hydroxylated monoclinic HfO2(-111), with 2.3 terminal OH and 2.3 bridging OH per nm², Cl atom (bonded to Si, and to Hf of the surface; one of 3 alike) of intact adsorbed Si2Cl6, coverage 0.76 per nm² | r2SCAN ΔSCF on r2SCAN+rVV10 geometries (remark: its lab check passed, but had no case like this; partly dissociated, with a bond stretched by over 18%; at best metastable, as a reacted form is lower) | core-level Cl 2p3/2 binding energy (from the vacuum level of the adsorbate-free surface, calibrated to one measured line): 203.58 eV
gaseous aluminium monochloride (AlCl), Cl atom (bonded to Al), isolated gas-phase molecule | PBEsol ΔSCF on r2SCAN+rVV10 geometries (remark: its lab check passed, but lacked some of these elements) | core-level Cl 2p3/2 binding energy (from the vacuum level, calibrated to one measured line): 205.47 eV | core-level Cl 2p3/2 binding-energy shift (relative to Cl bonded to H in gaseous HCl): -1.92 eV
bare α-Al2O3 (0001) substrate, Cl atom (in Cl4Nb; bonded to Nb; one of 2 alike) of reacted NbCl5 (split into Cl4Nb (on Al and O) and Cl (on Al)), coverage = 0.73/nm2 | PBEsol ΔSCF on r2SCAN+rVV10 geometries (remark: its lab check passed, but had no case like this; other products may be lower) | core-level Cl 2p3/2 binding energy (from the vacuum level of the adsorbate-free surface, calibrated to one measured line): 203.61 eV
β-Si3N4(0001) surface with 6.0 NH2 and 6.0 NH groups per nm², Cl atom (bonded to 3 F, and to N of the surface) of intact adsorbed ClF3, coverage = 0.67/nm2 | HSE06 ΔSCF on r2SCAN+rVV10 geometries (remark: its lab check passed, but had no case like this; at best metastable, as a reacted form is lower; less sure, as electrons probably drifted into a level that the hole pulls down) | core-level Cl 2p3/2 binding energy (from the vacuum level of the adsorbate-free surface, calibrated to one measured line): 207.67 eV